diamond-cubic Ge [Fd-3m], Al on Ge's site next to N on Ge's site, at the measured lattice, charge -1, spin 1/2, about Cs symmetry, nucleus: Ge with 4 Ge at 2.45 Å, 6.2 Å from the atom with the most spin, mean of 2 alike by hybrid DFT (HSE06) (remark: this charge is never the stable one; the isotropic part lacks core polarization) => smallest-magnitude principal value of the ⁷³Ge hyperfine tensor -8.34 MHz, germanium-73 hyperfine tensor eigenvalue with the middle absolute value -8.60 MHz, ⁷³Ge principal hyperfine coupling constant (largest in magnitude) -11.7 MHz
zinc-blende SiGe [F-43m], S on Si's site, an ordered alloy, charge +1, spin 1/2, about Td symmetry, nucleus: Ge with 3 Si at 2.39 Å and 1 S at 2.51 Å, with the most spin, mean of 4 alike by hybrid DFT (HSE06) (remark: the isotropic part lacks core polarization) => smallest-magnitude principal value of the ⁷³Ge hyperfine tensor -11.5 MHz, germanium-73 hyperfine tensor eigenvalue with the middle absolute value -11.5 MHz, ⁷³Ge principal hyperfine coupling constant (largest in magnitude) -29.2 MHz
rutile GeO2 [P42/mnm], arsenic at the germanium position adjacent to fluorine at the oxygen position, charge +1, spin 1/2, about Cs symmetry, nucleus: Ge with 6 O at 1.84 to 1.93 Å, 2.84 Å from the atom with the most spin by hybrid DFT (HSE06) (remark: this charge is never the stable one; the isotropic part lacks core polarization) => smallest-magnitude principal value of the ⁷³Ge hyperfine tensor -14.4 MHz, germanium-73 hyperfine tensor eigenvalue with the middle absolute value -14.5 MHz, ⁷³Ge principal hyperfine coupling constant (largest in magnitude) -14.8 MHz
w-AlN, germanium at the aluminum position adjacent to the nitrogen self-interstitial, charge +1, spin 1/2, about Cs symmetry, nucleus: Ge with 4 N at 1.83 to 1.86 Å, part of the defect, 1.83 Å from the atom with the most spin by hybrid DFT (HSE06) (remark: the isotropic part lacks core polarization) => smallest-magnitude principal value of the ⁷³Ge hyperfine tensor 12.5 MHz, germanium-73 hyperfine tensor eigenvalue with the middle absolute value 12.5 MHz, ⁷³Ge principal hyperfine coupling constant (largest in magnitude) 14.0 MHz